When CuO (P42/mmc, No. 131) is calculated with optB86b-vdW, the near-Fermi-level density of states (DOS, window half-width ≈ 0.2 eV) is 0.553 states/eV per atom and the average band velocity magnitude at EF is 2.995 10⁵ m/s.
We ran LDA+U on NiKCs2F6 (Fm-3m, No. 225) and found that its near-Fermi-level density of states (DOS, window half-width ≈ 0.2 eV) is 0.515 states/eV per atom, its near-EF spin polarization is 100 % and its maximum atom-resolved spin moment is 1.278 μ_B.
When Zr2Cr2CN3 (Imm2) is calculated with r2SCAN-L, the near-Fermi-level density of states (DOS, window half-width ≈ 0.2 eV) is 0.431 states/eV per atom, the near-EF spin polarization is 10.12 % and the maximum atom-resolved spin moment is 0.912 μ_B.
We ran PBEsol on Cd4Y (P21/m, No. 11) (constrained to the YGa4 lattice) (remark: doubtful: a control may not isolate what it is meant to, or may not be quite as described) and found that its near-Fermi-level density of states (DOS, window half-width ≈ 0.2 eV) is 0.617 states/eV per atom.